Calculated properties

## amorphous HfO2 with 6.7 OH per nm², ZrCl4 adsorbed on a full inhibitor layer of (dimethylamino)trimethylsilane (bound by SiMe3(NMe2) + H* → SiC3H9* + C2H7N; 2.5 per nm²), less one molecule per cell,, 1.19 nm² cell
rev-vdW-DF2//r2SCAN+rVV10 results
remark: not checked against measurements; one patch of a glass that a learned potential made
E_ads of the molecule (negative = bound): -1.80 eV